* pristine Pt(111), Pt atom (in C9H15Pt; bonded to 8 C) of the adsorbed product of the step Pt(MeCp)Me3 → C9H15Pt* + H* (Pt(MeCp)Me3 dissociates at a C-H bond of the ring's methyl), adsorbed at an areal density of 0.94/nm²: RPBE ΔSCF on r2SCAN+rVV10 geometries (remark: its lab check passed, but had no case like this; the program warned about the relaxation's electronic state; the product may have lower forms; a charge-transfer final state, so the main line may lie higher; less sure for a transition metal in a compound) core-level Pt 4f7/2 binding energy (from the Fermi level, calibrated to one measured line) 72.84 eV, core-level Pt 4f7/2 binding-energy shift (relative to the substrate's own line) 1.78 eV